CoPd in P$\bar{3}$m1, trigonal, (10$\bar{1}$0) surface, film thickness 4.6 Å | DFT-r2SCAN | mean nearest-neighbour (NN) spacing 2.440 Å | slab thickness d between the centres of the outermost atoms 3.908 Å | minimum interatomic distance 2.341 Å
4H-ZnS in P63mc, Ge substituting for Zn (site 2 of 2), 1 in 16 | DFT-PBEsol | substitution energy E$_{sub}$ 2.3 eV
Sc4Y4As4BiSb3 in R3m | DFT-r2SCAN | heat of formation -1.4 eV atom⁻¹
Na2ZrGe2O7 in P-1 | DFT (LDA) (remark: doubtful: it includes the strain energy of another functional's geometry) | heat of formation -2.5 eV atom⁻¹
Ba$_3$La$_4$O$_9$ in R3, rhombohedral, Sc on the La site (site 4 of 4), 1/8 substitution | DFT-PBEsol | substitution energy E$_{sub}$ -1.0 eV
Ba2YO3F in P4/nmm, (100) surface, 4.3 Å film | TM | calculated band-gap energy 2.4 eV
InAl3N3P in Pm | DFT-r2SCAN | a 5.582 Å | cell parameter along the b axis 3.366 Å | cell length c 5.842 Å
W$_2$NCl$_8$ in P$\bar{1}$, triclinic, O on the N site, 1/4 substitution | r2SCAN+rVV10 | substitution energy E$_{sub}$ -2.0 eV
LaCu$_4$Ga$_6$ in P$\bar{6}$m2, hexagonal, neutral Cu vacancy (9-fold site), supercell size: 33 atoms | optB88-vdW | density of states N(E) averaged over approximately E$_F$ ± 0.4 eV 0.342 states/eV per atom
NbW$_3$S$_3$Se$_5$ in Pm, monoclinic, neutral S vacancy (site 2 of 3), supercell size: 24 atoms, reference: pure elements | r2SCAN+SOC (remark: doubtful: it includes the strain energy of another functional's geometry) | defect formation enthalpy ΔH$_f$ 3.6 eV
Pb$_5$S$_3$SeTe in Imm2, orthorhombic, (100) surface, film thickness 4.3 Å | DFT-r2SCAN | γ$_{surf}$ 0.2 J/m^2
Cs2CaSe2 in C2/c, neutral Ca vacancy, 30-atom cell | DFT-r2SCAN (remark: doubtful) | total spin moment m$_s$ of the cell 1.951 Bohr magnetons
La$_5$Au in P4/mmm, tetragonal, (110) surface, film thickness 7.9 Å | DFT-PBEsol | work function 3.0 eV
NbIr in P2$_1$/m, monoclinic, (001) surface, film thickness 19.5 Å | DFT-HSE06 | density of states N(E) averaged over approximately E$_F$ ± 0.2 eV 0.549 states/eV per atom
NbMnAs in P$\bar{6}$2m, hexagonal | DFT-PBEsol (remark: not the ground state) | density of states N(E) averaged over approximately E$_F$ ± 0.2 eV 0.643 states/eV per atom | spin polarization P close to the Fermi level 7.73 % | polycrystalline shear modulus in the Voigt-Reuss-Hill approximation 91.28 GPa | E$_{Hill}$ 239.2 GPa | elastic stiffness c11 308.6 GPa | elastic stiffness c12 138.5 GPa
RhHg$_2$ in P4/mmm, tetragonal, Cd on the Hg site, 1/16 substitution | DFT-PBEsol | density of states N(E) averaged over approximately E$_F$ ± 0.4 eV 0.413 states/eV per atom
Sc$_2$SbTe in P6$_3$/mmc, hexagonal, (11$\bar{2}$0) surface, film thickness 10.2 Å | DFT-r2SCAN | mean nearest-neighbour (NN) spacing 2.831 Å | slab thickness d between the centres of the outermost atoms 8.713 Å | minimum interatomic distance 2.763 Å
YNi$_4$Sn$_6$ in I$\bar{4}$2m, tetragonal, (001) surface, film thickness 9.3 Å | DFT (LDA) | work function 4.7 eV
Co$_2$Pt$_2$Cu in Imm2, orthorhombic | DFT-PBEsol | compression modulus 236 GPa
SrCa3Mg4 in P4/mmm, Zr substituting for Ca (site 1 of 3), 16.7% Zr | HSE12s | density of states N(E) averaged over approximately E$_F$ ± 0.4 eV 0.710 states/eV per atom
InSbO$_2$ in R$\bar{3}$m, rhombohedral | TM | calculated band-gap energy 0.0 eV
AgCu4Al3 in Pmma, neutral Al-on-Ag antisite, 32-atom cell | DFT-PBEsol | density of states N(E) averaged over approximately E$_F$ ± 0.4 eV 0.233 states/eV per atom
Cu3AlTe4 in I-42m | DFT (LDA) | density of states N(E) averaged over approximately E$_F$ ± 0.4 eV 0.554 states/eV per atom
B2 IrAl in Pm$\bar{3}$m, cubic, Ga on the Ir site, 1/16 substitution | MS-B86bl | density of states N(E) averaged over approximately E$_F$ ± 0.4 eV 0.311 states/eV per atom